Computed values

Formula	Symmetry	Functional	Energy above competing phases [meV/atom]
LiCu$_{15}$InB$_{15}$S$_{32}$	P1, #1	B3LYP	94
Ho2ScHfRe6Os2	P3m1	DFT (r2SCAN)	31